First-principles data

DFT (r2SCAN) run on PbDyCuS₃ (Pnma, #62), temperature: 300 finished: phonon thermal conductivity κph in the direction where it is highest, from the Boltzmann equation with r2SCAN at room temperature = 0.93 W/m-K, mean κ_lat at room temperature with no phonon–isotope scattering (r2SCAN phonon BTE) = 0.62 W/m-K, four-phonon (4ph) share of scattering among the phonons responsible for heat transport at room temperature from the Peierls–Boltzmann equation in r2SCAN = 27 %, cutoff MFP giving half of the total lattice thermal conductivity at room temperature by the BTE with the r2SCAN meta-GGA = 2.1 nm
DFT (r2SCAN) run on delafossite CuRhO₂ (R3̄m, #166), temperature: 300 finished: phonon thermal conductivity κph in the direction where it is highest, from the Boltzmann equation with r2SCAN at room temperature = 80.75 W/m-K, smallest principal value of the lattice thermal conductivity tensor at room temperature from the Boltzmann transport equation with r²SCAN = 79.96 W/m-K, lattice thermal conductivity anisotropy ratio κ_max/κ_min at room temperature (BTE, r2SCAN) = 1.01, mean κ_lat at room temperature with no phonon–isotope scattering (r2SCAN phonon BTE) = 83.16 W/m-K, average phonon linewidth-to-frequency ratio at room temperature from the Boltzmann transport equation with r2SCAN = 0.5 %, off-diagonal share of the lattice thermal conductivity at room temperature from r2SCAN Boltzmann transport = 0.0 %
DFT (r2SCAN) run on FeHfTe (F4̄3m, #216), temperature: 300 finished: phonon thermal conductivity κph in the direction where it is highest, from the Boltzmann equation with r2SCAN at room temperature = 22.19 W/m-K, mean κ_lat at room temperature with no phonon–isotope scattering (r2SCAN phonon BTE) = 23.40 W/m-K, four-phonon (4ph) share of scattering among the phonons responsible for heat transport at room temperature from the Peierls–Boltzmann equation in r2SCAN = 3 %, cutoff MFP giving half of the total lattice thermal conductivity at room temperature by the BTE with the r2SCAN meta-GGA = 52.8 nm, aa component of the lattice thermal conductivity tensor at room temperature (BTE with r2SCAN force constants) = 22.19 W/m-K, κL along b at room temperature (r2SCAN, phonon BTE) = 22.19 W/m-K
r2SCAN+rVV10 run on Na₂CdCl₄ (Pbam, #55), temperature: 300 finished: phonon thermal conductivity κph in the direction where it is highest, from the Boltzmann equation with r2SCAN at room temperature = 1.47 W/m-K, smallest principal value of the lattice thermal conductivity tensor at room temperature from the Boltzmann transport equation with r²SCAN = 0.93 W/m-K, lattice thermal conductivity anisotropy ratio κ_max/κ_min at room temperature (BTE, r2SCAN) = 1.59, mean κ_lat at room temperature with no phonon–isotope scattering (r2SCAN phonon BTE) = 1.12 W/m-K, mean fractional phonon linewidth ⟨Γ/ω⟩ at room temperature from vdW-corrected r²SCAN = 7.0 %, relative coherence contribution to the lattice thermal conductivity at room temperature (dispersion-corrected r2SCAN) = 26 %
DFT (r2SCAN) run on CuTh₂PN₂ (P6₃/mmc, #194), temperature: 300 finished: phonon thermal conductivity κph in the direction where it is highest, from the Boltzmann equation with r2SCAN at room temperature = 10.34 W/m-K, smallest principal value of the lattice thermal conductivity tensor at room temperature calculated with the r²SCAN functional = 4.68 W/m-K, maximum-to-minimum directional phonon thermal conductivity ratio at room temperature from the r²SCAN functional = 2.2, mean κ_lat at room temperature with no phonon–isotope scattering (r2SCAN phonon BTE) = 8.48 W/m-K, r2SCAN average phonon linewidth-to-frequency ratio at room temperature = 1.4 %, off-diagonal share of the lattice thermal conductivity at room temperature from r2SCAN Boltzmann transport = 2 %
DFT (r2SCAN) run on Cs₂KLi₃Sb₂ (R3m, #160), temperature: 300 finished: phonon thermal conductivity κph in the direction where it is highest, from the Boltzmann equation with r2SCAN at room temperature = 0.69 W/m-K, smallest principal value of the lattice thermal conductivity tensor at room temperature from the Boltzmann transport equation with r²SCAN = 0.39 W/m-K, lattice thermal conductivity anisotropy ratio κ_max/κ_min at room temperature (BTE, r2SCAN) = 1.77, mean κ_lat at room temperature with no phonon–isotope scattering (r2SCAN phonon BTE) = 0.62 W/m-K, r2SCAN average phonon linewidth-to-frequency ratio at room temperature = 5.3 %, proportion of the phonon thermal conductivity due to interband tunnelling at room temperature in r2SCAN = 20 %
r2SCAN+rVV10 run on Ba₂GeSe₄ (P2₁/m, #11), temperature: 300 finished: phonon thermal conductivity κph in the direction where it is highest, from the Boltzmann equation with r2SCAN at room temperature = 0.74 W/m-K, mean κ_lat at room temperature with no phonon–isotope scattering (r2SCAN phonon BTE) = 0.67 W/m-K, four-phonon (4ph) share of scattering among the phonons responsible for heat transport at room temperature from the Peierls–Boltzmann equation in r2SCAN = 18 %, cutoff MFP giving half of the total lattice thermal conductivity at room temperature by the BTE with the r2SCAN meta-GGA = 11.7 nm
DFT (r2SCAN) run on LiNbO3-type ZnTiO3 (R3c), temperature: 300 finished: phonon thermal conductivity κph in the direction where it is highest, from the Boltzmann equation with r2SCAN at room temperature = 5.71 W/m-K, mean κ_lat at room temperature with no phonon–isotope scattering (r2SCAN phonon BTE) = 5.29 W/m-K, four-phonon (4ph) share of scattering among the phonons responsible for heat transport at room temperature from the Peierls–Boltzmann equation in r2SCAN = 11 %, cutoff MFP giving half of the total lattice thermal conductivity at room temperature by the BTE with the r2SCAN meta-GGA = 33.3 nm, aa component of the lattice thermal conductivity tensor at room temperature (BTE with r2SCAN force constants) = 5.02 W/m-K, κL along b at room temperature (r2SCAN, phonon BTE) = 5.02 W/m-K
DFT (r2SCAN) run on Sr3UO6 (P21/c), temperature: 300 finished: phonon thermal conductivity κph in the direction where it is highest, from the Boltzmann equation with r2SCAN at room temperature = 1.52 W/m-K, smallest principal value of the lattice thermal conductivity tensor at room temperature from the Boltzmann transport equation with r²SCAN = 1.40 W/m-K, lattice thermal conductivity anisotropy ratio κ_max/κ_min at room temperature (BTE, r2SCAN) = 1.09, mean κ_lat at room temperature with no phonon–isotope scattering (r2SCAN phonon BTE) = 1.45 W/m-K, r2SCAN average phonon linewidth-to-frequency ratio at room temperature = 6.5 %, proportion of the phonon thermal conductivity due to interband tunnelling at room temperature in r2SCAN = 32 %
DFT (r2SCAN) run on SrHf(BO3)2 (R-3), temperature: 300 finished: phonon thermal conductivity κph in the direction where it is highest, from the Boltzmann equation with r2SCAN at room temperature = 5.80 W/m-K, smallest principal value of the lattice thermal conductivity tensor at room temperature from the Boltzmann transport equation with r²SCAN = 3.83 W/m-K, lattice thermal conductivity anisotropy ratio κ_max/κ_min at room temperature (BTE, r2SCAN) = 1.52, mean κ_lat at room temperature with no phonon–isotope scattering (r2SCAN phonon BTE) = 5.21 W/m-K, r2SCAN average phonon linewidth-to-frequency ratio at room temperature = 2.0 %, cutoff MFP giving half of the total lattice thermal conductivity at room temperature by the BTE with the r2SCAN meta-GGA = 24.1 nm
DFT (r2SCAN) run on Ba₄ZrO₆ (R3̄c, #167), temperature: 300 finished: phonon thermal conductivity κph in the direction where it is highest, from the Boltzmann equation with r2SCAN at room temperature = 2.63 W/m-K, mean κ_lat at room temperature with no phonon–isotope scattering (r2SCAN phonon BTE) = 2.05 W/m-K, four-phonon (4ph) share of scattering among the phonons responsible for heat transport at room temperature from the Peierls–Boltzmann equation in r2SCAN = 10 %, cutoff MFP giving half of the total lattice thermal conductivity at room temperature by the BTE with the r2SCAN meta-GGA = 11.5 nm
DFT (r2SCAN) run on beta-tantalum oxynitride (P2₁/c, #14), temperature: 300 finished: phonon thermal conductivity κph in the direction where it is highest, from the Boltzmann equation with r2SCAN at room temperature = 24.85 W/m-K, mean κ_lat at room temperature with no phonon–isotope scattering (r2SCAN phonon BTE) = 24.13 W/m-K, four-phonon (4ph) share of scattering among the phonons responsible for heat transport at room temperature from the Peierls–Boltzmann equation in r2SCAN = 3 %, cutoff MFP giving half of the total lattice thermal conductivity at room temperature by the BTE with the r2SCAN meta-GGA = 69.8 nm
DFT (r2SCAN) run on YF3 (P63/m), temperature: 300 finished: phonon thermal conductivity κph in the direction where it is highest, from the Boltzmann equation with r2SCAN at room temperature = 10.22 W/m-K, smallest principal value of the lattice thermal conductivity tensor at room temperature calculated with the r²SCAN functional = 5.82 W/m-K, maximum-to-minimum directional phonon thermal conductivity ratio at room temperature from the r²SCAN functional = 1.8, mean κ_lat at room temperature with no phonon–isotope scattering (r2SCAN phonon BTE) = 7.29 W/m-K, average phonon linewidth-to-frequency ratio at room temperature from the Boltzmann transport equation with r2SCAN = 2.0 %, cutoff MFP giving half of the total lattice thermal conductivity at room temperature by the BTE with the r2SCAN meta-GGA = 21.1 nm
DFT (r2SCAN) run on Hg2GeS4 (P-42m), temperature: 300 finished: phonon thermal conductivity κph in the direction where it is highest, from the Boltzmann equation with r2SCAN at room temperature = 0.87 W/m-K, smallest principal value of the lattice thermal conductivity tensor at room temperature from the Boltzmann transport equation with r²SCAN = 0.79 W/m-K, lattice thermal conductivity anisotropy ratio κ_max/κ_min at room temperature (BTE, r2SCAN) = 1.09, mean κ_lat at room temperature with no phonon–isotope scattering (r2SCAN phonon BTE) = 0.85 W/m-K, average phonon linewidth-to-frequency ratio at room temperature from the Boltzmann transport equation with r2SCAN = 5.2 %, off-diagonal share of the lattice thermal conductivity at room temperature from r2SCAN Boltzmann transport = 12 %